First-principles data

Formula & Method & Remark & Result \\
\hline
amorphous (Zr₀.₃₂Si₀.₁₇Te₀.₅₁)O₂ & r2SCAN+rVV10 & a learned potential made the glass; this method failed its lab check; its conductivities tend to be low & 600 K thermal conductivity by the Allen-Feldman (AF) method 0.684 W/m-K \\
amorphous zinc gallium oxide (Zn₀.₅₂Ga₀.₄₈O₁.₂₄) & r2SCAN+rVV10 & a learned potential made the glass & mass density 5.26 g/cc \\
amorphous IGZO (Zn:Ga:In = 71:15:14) & r2SCAN+rVV10 & a learned potential made the glass & harmonic lattice specific heat CV at 100 K 0.221 J g⁻¹ K⁻¹; harmonic lattice specific heat CV at 150 K 0.312 J g⁻¹ K⁻¹; harmonic lattice specific heat CV at 200 K 0.381 J g⁻¹ K⁻¹; harmonic lattice specific heat CV at 250 K 0.430 J g⁻¹ K⁻¹; harmonic lattice specific heat CV at room temperature 0.466 J g⁻¹ K⁻¹; harmonic lattice specific heat CV at 400 K 0.510 J g⁻¹ K⁻¹ \\
amorphous silicon aluminum tantalum oxide (Si₀.₆₃Al₀.₂₁Ta₀.₁₆O₁.₉₇₅) & hybrid DFT (HSE06) & a learned potential made the glass & theoretical bandgap energy with band tails included 4.761 eV \\